Calculated properties

formula, space group, case, theory, remark, result, lab value
(110)-oriented Fe₂GaTi₃ surface, P4/mmm, 6.2 Å slab, rMS-RPBEl, -, theoretical band gap 0.0 eV, -
FO₄RbSe, P1̄, -, PBEsol, -, lattice constant a 5.620 Å; b-axis length 6.032 Å; lattice parameter c 7.803 Å; crystal density 3.375 g/cm^3; mean NN distance 1.763 Å; average bond length from Rb to its 9 closest atoms 3.035 Å, -
Hg₂S₃SeZn₂, Cm, "bismuth-for-selenium substitution (Bi_Se), substituted fraction x = 1/4", BLYP, doubtful: it includes the strain energy of another functional's geometry, substitutional energy 2.4 eV, -
stannite Cu2CdSnS4, I-42m, -, HSE12s, doubtful, theoretical largest energy gap near the Fermi level 1.308 eV, band gap = 1.37 eV
Cr₃N₆NbTi₂, P3m1, "neutral vacancy on the chromium sublattice (V_Cr) (site 2 of 3), 48 atoms per supercell", HSE06, -, net spin magnetic moment per cell 29 μ_B; largest local spin magnetic moment μ_spin 2.622 μ_B, -
(311)-oriented L12 AgPt₃ surface, Pm3̄m, 7.1 Å slab, optB88-vdW, doubtful, DOS within ~0.2 eV of EF 1.189 states/eV per atom, -
(112̄0)-oriented Ag₂Ba surface, P6/mmm, 14.4 Å slab, r²SCAN, -, mean NN distance 3.018 Å; extent of the slab's atomic coordinates along the surface normal 12.06 Å; separation of the closest pair of atoms 2.776 Å, -
(010)-oriented Ba₂CaF₆ surface, Immm, 8.9 Å slab, optB88-vdW, -, conduction band minimum below the vacuum level 4.2 eV, -
Al₄CoRh₂, P4/mmm, "nickel-for-rhodium substitution (Ni_Rh) (site 1 of 2), substituted fraction x = 1/8", TASK, -, DOS within ~0.4 eV of EF 0.324 states/eV per atom; spin polarisation near the Fermi level 30.09 %; net spin magnetic moment per cell 3.434 μ_B; largest local spin magnetic moment μ_spin 1.063 μ_B, -
(112̄0)-oriented Ca₂N₂Sr surface, P3̄m1, 5.9 Å slab, mBEEF, -, ionization potential (IP) 3.0 eV, -
HfS, I4₁md, -, HSEsol, -, theoretical band gap 0.3 eV, -
LiOsPbV, F4̄3m, -, PET-MAD-S 1.6+D3(BJ) (machine-learned potential), -, cell volume per atom 15 A^3/atom, -
Au₃In, -, "film, in (001) orientation,, thickness t ≈ 10 Å", BEEF-vdW, doubtful, DOS within ~0.2 eV of EF 0.347 states/eV per atom, -
ordered Mg₀.₅Zn₀.₅Pd, P4/mmm, -, PBEsol, -, cell volume per atom 15 A^3/atom, -
Ag5Pb2O6, P-31m, "Bi substituting for Ag (3-fold site), 1 in 10", optB88-vdW, doubtful: it includes the strain energy of another functional's geometry, substitutional energy -0.7 eV, -
delta-Bi₂Pt, -, -, PBEsol, -, theoretical band gap 0.0 eV, "Bi2Pt (β, Pa-3): band gap = 0 eV (a metal, no gap)"
LaNNi, P4₂/mmc, -, HSE06, -, formation enthalpy -0.9 eV/atom, -
(010)-oriented AlAs₂In₃N₂ surface, Cm, 5.5 Å slab, HSE06, -, ionization potential (IP) 5.3 eV, -
(112̄0)-oriented OSc₂ surface, P3̄m1, 6.4 Å slab, vdW-DF3-opt1, doubtful: it includes the strain energy of another functional's geometry, surface formation energy 1.4 J/m^2, -
CuO₄Sn₃, Amm2, "atomically thin sheet, 2 ML", rVV10, -, energy of cleavage 0.4 J/m^2, -
ScSi, Pnma, -, r²SCAN, -, DOS within ~0.4 eV of EF 0.470 states/eV per atom, -
MoNNa₅O₄, Cmcm, "germanium-for-nitrogen substitution (Ge_N), substituted fraction x = 1/4", PBEsol, -, net spin magnetic moment per cell 1 μ_B; largest local spin magnetic moment μ_spin 0.238 μ_B, -
BaCoO₈Te₂, C2/m, -, PBEsol, -, formation enthalpy -1.2 eV/atom, -
Co₂Ni₃PtV₂, I4mm, -, PBEsol, -, net spin moment 0.6 μ_B/atom, -